beta-InCl by DD-RSH-CAM => computed lowest direct band-gap energy E_dir 2.487 eV
AlIn2B2As5 (Cm) by HSE (remark: doubtful) => effective mass of electrons 0.29 mₑ
TiNbTa4 (F-43m) by MACE-MPA-0 (machine-learned potential) => bulk modulus B 173 GPa
PtRh3 (Pmm2) by HSE12s => computed energy band gap 0.0 eV